{"formula": "Mo₃Si₅C₈", "sg": "No. 156", "xc": "PET-MAD-S 1.6 (machine-learned potential)", "energy of formation [eV per atom]": 0.09}
{"formula": "ordered In₀.₅Ga₀.₅Se", "sg": "No. 164", "xc": "DFT (LDA)", "energy of formation [eV per atom]": -0.50}
{"formula": "In₂GaAlAs₄", "sg": "No. 6", "xc": "DFT-PBE", "energy of formation [eV per atom]": -0.31}
{"formula": "Mg₃Zn₄O₇", "sg": "No. 8", "case": "ordered Cm structure with 43% unlike-atom pairs", "xc": "DFT-r2SCAN", "energy of formation [eV per atom]": -2.19}
{"formula": "TlLi₃Se₂", "sg": "No. 67", "xc": "PET-OMat-S (machine-learned potential)", "energy of formation [eV per atom]": -0.75}
{"formula": "GaAl₂PAs₂", "sg": "No. 44", "xc": "SCAN", "remark": "doubtful: it includes the strain energy of another functional's geometry", "energy of formation [eV per atom]": -0.55}
{"formula": "HfW₂N₃", "sg": "No. 164", "xc": "DFT-PBEsol", "remark": "doubtful: it includes the strain energy of another functional's geometry", "energy of formation [eV per atom]": -0.82}
{"formula": "hexagonal nickel(II) selenide", "sg": "No. 194", "xc": "LAK", "remark": "doubtful: it includes the strain energy of another functional's geometry", "energy of formation [eV per atom]": -0.13, "experiment": "NiSe (phase not stated): formation enthalpy -14.1 kcal/mol (298 K)"}